Computed values

| Crystal | Symmetry | Case | Theory | Strain component in the direction normal to (110) [%] |
|---|---|---|---|---|
| ScSi2TaO8 | No. 119 | -0.75% biaxial strain in the (110) plane | PBEsol | 0.829 |
| Sr3ZrHf2O9 | No. 123 | -2.25% biaxial strain in the (110) plane | r²SCAN | 1.595 |